First-principles data

LAK on r²SCAN geometries gives an O atom (bonded to 1 In and 2 Ga at 1.86 to 2.08 Å) in amorphous In-Ga-O with In:Ga = 1:5 (no defects, quench #6) (remark: such values missed their lab check; a learned potential made the glass) a ¹⁷O C_Q of 4.73 MHz. r²SCAN with a full core hole gives an O atom (neighbours Ga at 1.91 Å (which has 4 O), Ga at 1.94 Å (4 O), Zn at 1.95 Å (4 O)) in amorphous 1:1:2 indium-gallium-zinc oxide (undefected host, quenched structure no. 6, broadening width 1 eV, energies corrected to reproduce the experimental peak in ZnO) (remark: not checked against measurements; a learned potential made the glass) an O K-edge σ_abs at peak 1 of 4 of 1.27 Mb, a maximum cross-section σ_max of O K-edge absorption peak 2 of 4 of 0.94 Mb, an O K-edge XANES intensity at the top of peak 3 of 4 (as a cross section) of 0.72 Mb and an O K-edge NEXAFS peak height (absolute cross section, 4th of 4 peaks) of 0.47 Mb. rev-vdW-DF2//r²SCAN+rVV10 gives initially clean Ru(0001) after adsorption of 5.3 F atoms per nm² (0.76 nm² surface cell) (remark: r2SCAN+rVV10 missed its lab check on level shifts) a work function change relative to the unmodified surface of 0.69 eV. RPBE//rev-vdW-DF2 gives the reaction CHCCHCHCO* → CHCHCCH* + CO* on Pt(111) a transition-state energy relative to the adsorbed reactant of 0.63 eV. r²SCAN+rVV10 predicts that single-layer α-In2Se3-structured In2SeTe2 with atomic planes Se/In/Te/In/Te from the bottom up (the polar form is the one with its fourfold metal below, lowest form kept from a search in a 1×1 cell, on the polar form's lattice, space group Cm) (remark: not checked against measurements; rough, as the gap is nearly or fully closed; only roughly relaxed, and may have returned to the polar or another known form) has a total energy referenced to the polar state of 0.00 meV per 5-atom cell, a magnitude of the potential step across it of 0.81 V and a distance between the top and bottom atomic planes of 7.21 Å. r²SCAN with a full core hole predicts that an O atom (of a hydroxyl; neighbours Ga at 1.86 Å (which has 5 O), In at 2.11 Å (6 O); H at 1.015 Å; 1.01 Å from the defect) at interstitial H (charge +1; as a hydroxyl; nearest metals Ga at 2.3 Å, In at 2.7 Å, In at 2.7 Å, In at 2.9 Å and In at 2.9 Å) in amorphous In-Ga-Zn oxide (In:Ga:Zn = 3:1:2) (1 eV broadening, energy scale calibrated to ZnO's measured peak) (remark: such values missed their lab check; a learned potential made the glass; includes a lasting rearrangement of the glass) has a photon energy at which the O K-edge absorption cross section first reaches 0.25 Mb of 533.44 eV, a normalized first moment of the O K-edge XAS spectrum over 528–548 eV of 540.17 eV, a position of the 1st of 2 absorption peaks at the O K edge of 540.1 eV and a position of the 2nd of 2 oxygen K-edge absorption peaks of 545.6 eV. DFT-r2SCAN gives a W–H defect pair (W_Hf–H_i) in baddeleyite-type hafnium oxide (spin magnetic moments of 1 and 0 μB in charge states -2 and -3, respectively) (remark: the host also self-traps holes; such values missed their lab check) an emission FWHM at 0 K for hole capture in charge state -3 of 0.47 eV. HSE06 on r²SCAN geometries predicts that α-Ga2O3 (R-3c) with F at 2.08% of the O positions and a dopant density of 1.3 × 10²¹ /cm³ (periodically doped with neutral impurities, r2SCAN cell parameters from before doping, excluding SOC) (remark: this method missed its lab check) has an optical mass for the same number of electrons added to the frozen bands of the undoped host of 0.422 m_e and a rigid-band unscreened plasma energy of the pristine host at equal electron density of 2.06 eV. r²SCAN on r²SCAN+rVV10 geometries gives a surface Ti atom (bonded to 5 N, and to In of the adsorbate; 0.1 Å below the adsorbate-free surface's top heavy atom) beside the adsorbed product of the step InMe3 → InMe2* + Me* on pristine TiN (100) facet (at a coverage of 0.86/nm²) (remark: the product may have lower forms) a Ti Bader charge (ground state) of 1.74 e and a Bader atomic charge q(Ti) in the core-hole final state, hole charge counted of 1.37 e. r²SCAN ΔSCF predicts that a Ge–Li defect pair (GeGa–LiGa) in wurtzite gallium nitride (space group P63mc) (charge -1, atom: N with 1 Ge at 1.82 Å, 2 Ga at 1.92 Å and 1 Li at 2.09 Å, 1.8 Å from the defect) (remark: such values missed their lab check) has a ΔE_B(N 1s) relative to the perfect crystal of -0.67 eV, a N 1s BE shift due to initial-state effects, relative to the perfect lattice of -0.79 eV and a screening contribution to the N 1s binding-energy shift with respect to the pristine crystal of 0.12 eV. HSE06-D3(BJ) gives the band of the C-H stretch of CH3 bonded to N (the 3rd highest in wavenumber of 3 such; 2 modes per cell) at the reacting site after the step SiMe3(NMe2) → SiMe3* + NMe2* on pristine MgO(100) (cell area 1.4 nm²) (remark: not checked against measurements; the product may have lower forms) an absolute IR intensity A per cell (E-field perpendicular to the surface) of 50 km/mol. HSE06//r²SCAN+rVV10 predicts that the removal of one surface atom as CH2(g) on diamond(111), with one H on each top C atom, after adsorbing 2.3 H per nm² (0.88 nm² surface cell) (remark: not checked against measurements; a rebuilt layer, which a real surface needn't reach; an upper bound) has a lowest removal energy found among the sites, with any ligands supplied by the surface of 5.66 eV. LAK with a full core hole on r²SCAN geometries predicts that an O atom (neighbours Zn at 1.90 Å (which has 4 O), In at 2.07 Å (5 O), In at 2.11 Å (5 O); 2.89 Å from the defect) at an O vacancy (charge +2; the missing O was bonded to 3 In and 1 Zn; nearest metals Zn at 2.1 Å, In at 2.5 Å, In at 2.6 Å, In at 2.8 Å and Zn at 3.1 Å) in amorphous 5:1:3 indium-gallium-zinc oxide (remark: such values missed their lab check; a learned potential made the glass; includes a lasting rearrangement of the glass) has an O K-edge NEXAFS onset shift referenced to the same atom without the defect of -0.62 eV and a defect-induced shift of the same atom's O K-edge absorption centroid of 0.15 eV. ωB97M-V/C-PCM//B3LYP-D4 predicts that Hf–O bond cleavage in Hf(OH)3-OHf(OH)3 (a cluster model of HfO2) by F⁻ in aqueous solution (2 addl. explicit H2O, 1 M etchant, alt. path (not lowest found), ligand association at the metal first) (remark: this method missed its lab check; the metal has fewer neighbors than in many solids, so may react far more easily than its film; the metal may hold too few waters; ωB97M-V's barriers on metals are below measured ones; forms with a further bridge, which can be much lower, were left out) has a ΔG‡ at 25 °C (maximum rise in G from the reactants or any prior minimum) of 64.3 kJ mol⁻¹. RPBE on r²SCAN geometries predicts that substitutional Ni on the Al site (NiAl) in Ta2AlC (space group P63/mmc) (remark: not checked against measurements) has a heat of solution of nickel (references: bulk Ni and bulk Al) of 0.70 eV. PBEsol on r²SCAN+rVV10 geometries gives a perovskite (SrZrO3)_8 cell with In occupying 1 and Nb occupying 1 of the Zr positions (lowest-energy configuration found, zero stress, space group P-1, pseudocubic axes with a ≤ b ≤ c) (remark: not checked against measurements) an average Born effective charge of Nb along the a axis of 7.29 e, a site-averaged b-axis Born effective charge of niobium of 7.22 e, an average Born effective charge of Nb along the c axis of 6.65 e, an average Born effective charge of In along the a axis of 3.73 e, a site-averaged b-axis Born effective charge of indium of 3.76 e and an average Born effective charge of In along the c axis of 4.11 e. DD-PBE0 on HSE06 geometries predicts that Ca on Al's site next to Ti on Al's site in wurtzite AlN (space group P63mc) (charge -1, spin 1/2, about Cs symmetry, nucleus: Al with 4 N at 1.86 to 1.90 Å, 3.12 Å from the atom with the most spin, mean of 2 alike) has an aluminum-27 nuclear quadrupole coupling eQV_zz/h of -2.60 MHz and a spin-up minus spin-down electron count in the atom's Voronoi cell of 0.008 electrons. DFT-r2SCAN gives a Zn atom (bonded to 4 O; to 5 O without the defect; 2.55 Å from the defect) at an O vacancy (charge +2; the missing O was bonded to 1 Ga and 3 Zn; nearest metals Zn at 2.3 Å, Zn at 2.5 Å, Zn at 2.6 Å, Ga at 2.8 Å and Zn at 3.2 Å) in amorphous 1:3:6 indium-gallium-zinc oxide (remark: such values missed their lab check; a learned potential made the glass; includes a lasting rearrangement of the glass) a C_Q(⁶⁷Zn) of 25.8 MHz and a η (EFG) of 0.42. HSE06 ΔSCF on r²SCAN geometries gives La on Zr's site next to interstitial H in monoclinic ZrO2 (space group P21/c) (charge -2, atom: Zr with 7 O at 1.99 to 2.33 Å and 1 H at 2.10 Å, 2.1 Å from the defect) (remark: such values missed their lab check, which had only other elements) a ΔE_B(Zr 3d) relative to the perfect crystal of -0.73 eV. HISS predicts that interstitial O close to the a-Al2O3/(-201)-oriented β-Ga2O3 interface (4.2 Å into the β-Ga2O3 from interface 1, bonded to 2 O at charge +2, bonded to 3 Ga at charge -2) (remark: one site in one model; a metastable level in HSE06; the same calculation in HSE06 missed its lab check) has a thermodynamic transition level ε(0/-1) relative to the β-Ga2O3 VBM of 4.31 eV. r²SCAN+rVV10//rev-vdW-DF2 predicts that CH3 adsorbed on the Co/Si-terminated (100) surface of CoSi precovered with 1.3 iPr-amd per nm² (1.56 nm² cell, iPr-amd: N,N'-diisopropylacetamidinate) (remark: the same calculation in rev-vdW-DF2 missed its lab check on clean surfaces; the slab's lower magnetic state isn't used) has a binding energy to the surface (negative if bound) of -2.16 eV. optB88-vdW//rev-vdW-DF2 predicts that the reaction MoO2Br2* → MoO2Br* + Br* on Mo(321) precovered with 16.2 B per nm² (1.11 nm² cell) (remark: the same calculation in rev-vdW-DF2 missed its lab check on clean surfaces' barriers; the search may have missed a lower arrangement of the layer; the clean surface's value is doubtful) has a coverage-induced shift of the transition-state energy from its clean-surface value, both relative to the gas phase of 3.12 eV. r²SCAN+rVV10 gives a 4-atom Re cluster on monolayer 1T-PtSe2 (lowest heaped or upright form) (remark: the heaped form may be barely stable, or a saddle) a shortest Re-Re distance in the cluster of 2.20 Å, a min. distance to a surface selenium atom of 2.37 Å, a q_B(cluster) of 1.05 e, a net spin magnetisation of the cluster by Hirshfeld partitioning of 0.0 μB and a cluster–substrate binding energy excluding the relaxation of the detached cluster (positive = bound) of 5.91 eV. r²SCAN+rVV10 predicts that a shorted metal-ferroelectric-metal structure of Pca2_1 ZrO2(001) with Ti-terminated TiN(111) as top and bottom electrodes (8 cation planes thick, rock-salt TiN strained to fit the film, abrupt single-domain model, polarization counted from cubic fluorite, with 1/2 O added and 1/2 H added for each outermost cation at its top interface, polarized away from the top interface) (remark: not checked against measurements; a band edge is near the Fermi level in r2SCAN+rVV10, so carriers may spill into the film) has an electric field across the film thickness (negative when opposing the polarisation) of -3.3 MV/cm. RPBE//rev-vdW-DF2 gives SiCl3I* dissociation to SiCl3* + I* on the Ti5Si3(0001) surface exposing both Si and Ti (remark: the program warned about an electronic state; it probably has a faster way to split) a transition-state energy relative to the adsorbed reactant of 0.28 eV and a transition-state energy relative to the gas-phase reactant of -0.83 eV. HSE06 on r²SCAN geometries gives an O atom (of a hydroxyl; neighbours Zn at 2.14 Å (which has 4 O), In at 2.24 Å (6 O), In at 2.38 Å (6 O); H at 0.988 Å; 0.99 Å from the defect) at interstitial H (charge -1; as a hydroxyl; nearest metals In at 2.6 Å, In at 2.6 Å, In at 2.8 Å, In at 2.9 Å and Zn at 2.9 Å) in amorphous 10:1:1 indium-gallium-zinc oxide (remark: such values missed their lab check; a learned potential made the glass; metals trap two of the electrons, and in HSE06 such forms are almost never as stable as charge +1; includes a lasting rearrangement of the glass) a ¹⁷O C_Q of -5.50 MHz and a η (EFG) of 0.28. PBE0-D3(BJ)/SMD//B3LYP-D4 gives neutral Si–Ge bond hydrolysis in Si(GeH3)(OH)2–GeH3 (SiGe cluster model) in water (associative reaction in pure water with 2 more waters included explicitly) (remark: this method missed its lab check; the change with temperature is unreliable; ωB97M-V's barriers for Ge and SiGe are far above those from measured etch rates) a log10 of the pseudo-first-order Eyring rate constant per bond in s⁻¹ at 80 °C in pure water of 0.7 and a log10 of the pseudo-first-order Eyring rate constant per bond in s⁻¹ at 160 °C in pure water of 1.5. DFT (LDA) predicts that perovskite BaTiO3 with 2 substitutional Er_Ti and 1 V_O in 8 formula units (most stable configuration found, fully relaxed, P1 symmetry, pseudocubic a ≤ b ≤ c) (remark: the same calculation in PBEsol on the r2SCAN+rVV10 structure missed its lab check) has an electronic dielectric constant along a of 5.26, a clamped-ion permittivity along the b axis of 5.27 and a cc component of the high-frequency dielectric tensor ε_∞ of 5.09. r²SCAN on HSE06 geometries predicts that a Si–Si defect pair (SiN–SiN) in beta-silicon nitride (charge -1, spin 1/2, on the N site with 3 Si at a mean 1.73 Å and the N site with 3 Si at a mean 1.73 Å, about C1 symmetry, nucleus: Si with 4 N at 1.70 to 1.77 Å, 2.99 Å from the atom with the most spin) (remark: this charge is never the stable one; the isotropic part lacks core polarization) has an isotropic HFCC of ²⁹Si of -50.7 MHz and an anisotropic part b of the silicon-29 hyperfine interaction (where A∥ = a + 2b) of -2.91 MHz. HISS predicts that Ca on Sn's site in rutile SnO2 (space group P42/mnm) (net spin 2 μB at charge +2 and 3 μB at charge +1, in a metastable form at charge +2) (remark: may be a broken-symmetry spin state; the spin is unsure; such barriers missed their lab check, and real ones can be far lower) has a classical h⁺ capture barrier (CCD curve crossing, q_initial = +1) of 0.11 eV and a nonradiative hole capture barrier in the Marcus approximation, charge state +1 before capture of 0.11 eV. PBE0-D3(BJ)//ωB97X-D3(BJ) predicts that the vapor-phase ligand metathesis of VOCl3 with AlI3 giving VOCl2I and AlClI2 (remark: not checked against measurements) has an enthalpy change from reactants to products at 298 K of -7.3 kJ mol⁻¹. DD-r²SCAN predicts that substitutional Fe on the Al site (FeAl) in rhombohedral perovskite lanthanum aluminate (charge-state-specific ground-state geometry) (remark: the spin is unsure; not checked against measurements) has a trap level E_t − E_v (+/0) of 1.11 eV.